First-principles data

Formula, Symmetry, Case, Functional, Remark, Result
orthorhombic Zn2Pd3Cd2Mg, Immm, -, PET-MAD-S 1.6 (machine-learned potential), -, shear modulus (Hill average) 35.37 GPa; Young's modulus (Hill average) 95.28 GPa; highest zone-centre vibration of the computed cell 255.8 cm⁻¹; energy of mixing from Mg3Pd3Zn2 and Cd3Pd3Zn2 in the Immm structure -1.643 meV/atom; Poisson's ratio (Hill average) 0.347; longitudinal speed of sound in a polycrystal 4.087 km/s
monoclinic Ca6Se3O2, C2/m, "biaxial ε∥ = -0.5%, (001) plane", GGA-PBEsol, without LO-TO splitting, highest zone-center phonon frequency 305 cm-1